Calculated properties

With DFT-HSE06, we obtain for a Rh_Mg center in MgZnSe2 (#115) (ordered alloy) (remark: a charge may not be stable) a q_max (stable charge states) of 2 e.